First-principles data

formula & space group & functional & bare plasma frequency ω$_{pl}$ [eV] & square root of the mean-square Fermi velocity [×10⁵ m/s] & product of electrical resistivity ρ and carrier mean free path λ [×10⁻¹⁶ Ω m²] & lowest Drude plasma frequency [eV] & Drude plasma energy (maximum over directions) [eV] & ρλ along the most favorable axis [×10⁻¹⁶ Ω m²] \\
\hline
Sn$_2$PdLa & Cmcm, #63 & r²SCAN & 4.09 & 6.21 & 19.4 & 3.02 & 4.57 & 15.6 \\
Ir$_2$Sc$_4$Si & R$\bar{3}$m, #166 & r²SCAN & 2.51 & 3.27 & 26.3 & 2.42 & 2.67 & 22.1 \\
ErNiAl4 & Cmcm & r²SCAN & 4.45 & 6.16 & 16.5 & 2.86 & 5.28 & 12.1 \\
Ag3TeS4 & Pmn21 & r2SCAN+rVV10 & 2.18 & 3.39 & 38.9 & 0.50 & 3.64 & 15.1 \\